[HSE06, corrected for spin-orbit coupling] Heusler Pd2ZrSn: formation energy = -0.9 eV per atom
[HSEsol] cubic SrTiO3: bulk modulus K = 206 GPa; vs experimental value: bulk modulus 174 GPa